First-principles data

Compound  Symmetry  System  Functional  Work function φ [eV]
tetragonal La3Cu4P4O2  No. 139  (101) surface, 7.9 Å thick film  N12  3.97
Ca2Au2Zn  -  (100) film, about 11 Å thick (on the ordered crystal's own axes), with Ba for the outermost Ca  PBEsol  2.31
tetragonal ScPd5Zn4  No. 123  (101) surface, 9.3 Å thick film  PBEsol  4.25
hexagonal BaPd2Ga  No. 194  (11-20) surface, 8.8 Å thick film  r2SCAN  3.04